1. Ru(0001)-(1×1)-H with H in all fcc hollows, surface Ru atom (bonded to 4 H and 9 Ru, and to Si of the adsorbate; 0.3 Å above the adsorbate-free surface's top heavy atom; one of 2 alike) beside intact adsorbed SiH2(NHtBu)2, coverage 0.63 × 10¹⁴ cm⁻²: r²SCAN+rVV10 (remark: at best metastable, as a reacted form is lower) smallest bond length d(Ru–H) 1.66 Å, longest Ru–H bond length 1.92 Å, smallest bond length d(Ru–Ru) 2.71 Å, longest Ru-Ru bond distance 2.89 Å, Ru–Si bond length to the adsorbate 2.45 Å